Q: What does PBEsol on r2SCAN+rVV10 geometries give for (0001)-oriented wurtzite Zn₀.₆₇Mg₀.₃₃O between short-circuited titanium-terminated TiC(111) electrodes (8 cation planes thick, ordered alloy with zigzag chains of the rarer cation, rock-salt TiC strained to fit the film, single domain) (remark: the same calculation in HSE06 missed its lab check; the electrode is strained by up to 6.1%; an interface reacted; carriers spilled into the film in r2SCAN+rVV10, so barriers and fields reflect a pinned band edge, not the interface)?
A: The electron barrier height for polarization directed away from the interface is -1.04 eV, the φBn at the interface where P points from the film into the electrode is -0.07 eV, the hole injection barrier at the electrode from which the polarization points away is 2.63 eV and the p-type SBH (polarization into the interface) is 1.66 eV.

Task: estimate the RPBE on r2SCAN+rVV10 geometries result for a monoclinic P21/c Hf₀.₅Zr₀.₅O₂ (001) film sandwiched between short-circuited Ir(110) electrodes (8 cation planes thick, ordered alloy, clamped to the polar phase's lattice, twofold axis a along the polar phase's long axis, fcc Ir strained to fit the film, abrupt single-domain model) (remark: the same calculation in HSE06 missed its lab check).
Answer: mean electron SBH of the two contacts 1.87 eV and mean VBO of the two electrode interfaces (EF − EV) 2.09 eV